Formula	Symmetry	System	Functional	Remark	Result
CoCuSn2	P-6m2, No. 187	neutral tin-on-copper antisite, 32-atom cell, μ_i = μ_i(pure element)	r2SCAN meta-GGA	-	defect formation energy 1.0 eV
(101) Nb5Cr4Fe surface	P4/mmm, No. 123	9.0 Å slab	optB88-vdW	doubtful: it includes the strain energy of another functional's geometry	surface energy 3.0 J/m²
(11-20) RuCoPbO6 surface	P312, No. 149	5.0 Å slab	HSE06 hybrid DFT	-	net moment 0.3 μB per atom
Ga3Al3SbP2As3	Cm, No. 8	-	GW (G0W0 from r2SCAN)	-	theoretical band gap 1.8 eV